First-principles data

Calculations on the gas-phase ion-pair dissociation e⁻ + ZnCl2(PH3) → ZnCl(PH3)⁺ + Cl⁻ + e⁻ with PBE0-D3(BJ)//ωB97X-D3(BJ) (remark: not checked against measurements) yield a thermochemical onset at 0 K of 7.14 eV.
With PBE0-D3(BJ)//ωB97X-D3(BJ), we obtain for the gas-phase DEA channel CoCl2(NH3) + e⁻ → CoCl2⁻ + NH3 (remark: not checked against measurements) a thermochemical onset at 0 K of -1.31 eV.
Calculations on the gas-phase dissociative ionization e⁻ + RhCp(N2) → RhCp + N2⁺ + 2 e⁻ with B2GP-PLYP-D3(BJ)//ωB97X-D3(BJ) (remark: not checked against measurements; a ground state's spin is unsure) yield a thermochemical onset at 0 K of 16.48 eV.
Calculations on dissociative electron attachment to gas-phase CoBr yielding Br⁻ and Co with r2SCAN-D4//ωB97X-D3(BJ) (remark: not checked against measurements; the double hybrid and the other functionals disagree) yield a thermochemical onset at 0 K of 0.14 eV.
Calculations on the gas-phase dissociative electron attachment e⁻ + TaMeCl4 → TaCl4 + CH3⁻ with PBE0-D3(BJ)//ωB97X-D3(BJ) (remark: not checked against measurements) yield a thermochemical onset at 0 K of 2.39 eV.
With PBE0-D3(BJ)//ωB97X-D3(BJ), we obtain for the gas-phase ion-pair dissociation e⁻ + HCNH → HCN⁺ + H⁻ + e⁻ (parent molecule: iminomethyl radical) (remark: not checked against measurements) a thermochemical onset at 0 K of 13.77 eV.
Calculations on the gas-phase dissociative electron attachment e⁻ + Si(O)Me2 → SiMe2⁻ + O with r2SCAN-D4//ωB97X-D3(BJ) (remark: not checked against measurements) yield a thermochemical onset at 0 K of 6.09 eV.
Calculations on the gas-phase ion-pair dissociation e⁻ + Ti(GeH3)Cl3 → Ti(GeH3)Cl2⁺ (rearranged) + Cl⁻ + e⁻ with PBE0-D3(BJ)//ωB97X-D3(BJ) (remark: not checked against measurements; a ground state's spin is unsure) yield a thermochemical onset at 0 K of 8.49 eV.
With PBE0-D3(BJ)//ωB97X-D3(BJ), we obtain for the gas-phase dissociative ionization e⁻ + Si2HCl5 → Si(SiCl3)Cl2⁺ + H + 2 e⁻ (parent molecule: pentachlorodisilane) (remark: not checked against measurements) a thermochemical onset at 0 K of 11.14 eV.
With PBE0-D3(BJ)//ωB97X-D3(BJ), we obtain for the gas-phase dissociative electron attachment e⁻ + ZrF4(thf) → ZrF3(thf)⁻ + F (thf: tetrahydrofuran) (remark: not checked against measurements) a thermochemical onset at 0 K of 6.33 eV.
Calculations on the gas-phase dissociative ionization e⁻ + Hf(NMe2)(OMe) → Hf(OMe)⁺ + NMe2 + 2 e⁻ with CCSD(T)//ωB97X-D3(BJ) (remark: not checked against measurements; spin-contaminated) yield a thermochemical onset at 0 K of 10.11 eV.
Calculations on the gas-phase dissociative electron attachment e⁻ + MnCp(NH2) → Mn(NH2)⁻ + Cp with PBE0-D3(BJ)//ωB97X-D3(BJ) (remark: not checked against measurements) yield a thermochemical onset at 0 K of 2.59 eV.
With r2SCAN-D4//ωB97X-D3(BJ), we obtain for the gas-phase dissociative electron attachment e⁻ + SnMe(NH2)2 → Sn(NH2)2 + CH3⁻ (remark: not checked against measurements) a thermochemical onset at 0 K of 0.95 eV.
With B2GP-PLYP-D3(BJ)//ωB97X-D3(BJ), we obtain for the gas-phase dissociative electron attachment e⁻ + GeCl(OEt) → Ge(OEt) + Cl⁻ (remark: not checked against measurements) a thermochemical onset at 0 K of 0.77 eV.
Calculations on the gas-phase dissociative electron attachment e⁻ + MeSO3H → CH3SO2⁻ + OH (parent molecule: methanesulfonic acid) with CCSD(T)//ωB97X-D3(BJ) (remark: not checked against measurements) yield a thermochemical onset at 0 K of 1.31 eV.
With PBE0-D3(BJ)//ωB97X-D3(BJ), we obtain for the gas-phase dissociative ionization e⁻ + TeH(OSiMe3) → Te(OSiMe3) + H⁺ + 2 e⁻ (remark: not checked against measurements) a thermochemical onset at 0 K of 16.16 eV.